{"compound": "AlIn2Sc5", "space_group": "No. 139", "method": "r2SCAN meta-GGA", "formation energy from the elements [eV/atom]": -0.39}
{"compound": "Fe4OF6", "space_group": "No. 137", "method": "r²SCAN+U", "formation energy from the elements [eV/atom]": -2.27}
{"compound": "MoV2S6", "space_group": "No. 12", "method": "r²SCAN+rVV10", "formation energy from the elements [eV/atom]": -0.93}
{"compound": "RhBr2Cl", "space_group": "Fddd", "method": "r²SCAN+rVV10", "formation energy from the elements [eV/atom]": -0.69}